crystal	space group	method	bandgap calculated with the PBE0 hybrid functional [eV]	experiment
HfO4Sr2	P42/ncm, no. 138	PBE0	6.17	-
Zn2SiO4	Fd-3m	PBE0	5.32	Zn2SiO4 (willemite, R-3): band gap = 5.4 eV
GeHf2O8Ti	I-4, no. 82	PBE0	5.76	-
BS	P63/mmc	PBE0	3.35	BS (rhombohedral (r-BS), R-3m): optical gap = 3.1 eV (powder, absorption onset at 400 nm, p-type, UV-vis absorption)
BeC2N4Sr	Pnma, no. 62	PBE0	5.64	-